DFT results

[SevenNet-0 (machine-learned potential)] WTi2 (I4/mmm), +3% biaxial strain in the (001) plane, other dimensions held: strain energy Es = 33.77 meV/atom, ⟨σ∥⟩ (tension positive) = 10.45 GPa
[PBEsol] MoV2Nb (F-43m): elastic constant C44 = 22.85 GPa, free-carrier plasma energy averaged over all directions = 7.635 eV, direction-averaged resistivity scaling figure of merit (ρ0λ) = 4.529 10⁻¹⁶ Ω m², isotropic Poisson ratio (VRH) = 0.414, aggregate compressional wave velocity VP = 5.617 km/s, shear sound speed (polycrystalline) = 2.152 km/s
[PBEsol] Li2KRbSe2 (P4mm): formation enthalpy = -1.21 eV atom⁻¹
[vdW-DF] Al3Ga (C2/m): atomic volume = 18.0 Å³ per atom